ZnAl2GeN4 (space group I-42m), element: Ge / r²SCAN+rVV10, harmonic / one-dimensional root-mean-square displacement of germanium at 298 K from dispersion-corrected r2SCAN 0.053 angstrom